Computed values

r²SCAN predicts that monoclinic NiO$_{10}$PdRa$_{2}$Sr$_{4}$ [C2/m] (remark: doubtful: it includes the strain energy of another functional's geometry) has an energy of mixing from RaSr2PdO5 and RaSr2NiO5 in the Immm structure of 0.456 meV/atom.